First-principles data

Ag1 Ca1 Sn2 [P4/nmm, No. 129], cell parameters taken from CaAgBi2
functional: DFT-PBEsol
mean nearest-neighbour distance: 3.079 Å
mean distance between the Sn site and its first-shell neighbors: 3.371 Å

Fe1 Ni2 Ti1 [I4/mmm, No. 139]
functional: DFT-r2SCAN
remark: doubtful
bulk modulus B: 183 GPa